BEEF-vdW, on RPBE's structures run on tetragonal ZrPd6Zn (100) surface (space group P4/mmm, #123) finished: adsorption energy ΔE_ads of CO calculated with the BEEF-vdW functional = -1.45 eV
BEEF-vdW, on RPBE's structures run on Ta2OsB2 (space group P4/mnc), (101) surface finished: adsorption energy ΔE_ads of CO calculated with the BEEF-vdW functional = -1.66 eV
BEEF-vdW, on RPBE's structures run on tetragonal Ti5Ni2Zn4 (001) surface (space group I4/mmm, #139), slab: large finished: adsorption energy ΔE_ads of CO calculated with the BEEF-vdW functional = -0.45 eV
BEEF-vdW, on RPBE's structures run on hexagonal InZr3N2 (0001) surface (space group P6_3/mmc, #194), slab: large finished: adsorption energy ΔE_ads of CO calculated with the BEEF-vdW functional = -3.34 eV
BEEF-vdW, on RPBE's structures run on Heusler ScNi2Sn (space group Fm-3m), (110) surface finished: adsorption energy ΔE_ads of CO calculated with the BEEF-vdW functional = -1.63 eV
BEEF-vdW, on RPBE's structures run on monoclinic Hf3CoGe3 (20-1) surface (space group C2/m, #12) finished: adsorption energy ΔE_ads of CO calculated with the BEEF-vdW functional = -1.58 eV
BEEF-vdW, on RPBE's structures run on Zr3CBi (space group Cmcm), (010) surface finished: adsorption energy ΔE_ads of CO calculated with the BEEF-vdW functional = -3.25 eV
BEEF-vdW, on RPBE's structures run on ScNi2Ga (space group Fm-3m), (110) surface finished: adsorption energy ΔE_ads of CO calculated with the BEEF-vdW functional = -1.68 eV
BEEF-vdW, on RPBE's structures run on orthorhombic Mo2IrB2 (221) surface (space group Pnnm, #58) finished: adsorption energy ΔE_ads of CO calculated with the BEEF-vdW functional = -1.68 eV
BEEF-vdW, on RPBE's structures run on orthorhombic Ti2PdCu2 (015) surface (space group Immm, #71), slab: large finished: adsorption energy ΔE_ads of CO calculated with the BEEF-vdW functional = -1.89 eV
BEEF-vdW, on RPBE's structures run on orthorhombic Sc2Zr3Ge4 (010) surface (space group Pnma, #62), slab: large finished: adsorption energy ΔE_ads of CO calculated with the BEEF-vdW functional = -1.57 eV
BEEF-vdW, on RPBE's structures run on cubic V6IrGe (100) surface (space group Pm-3, #200) finished: adsorption energy ΔE_ads of CO calculated with the BEEF-vdW functional = -2.19 eV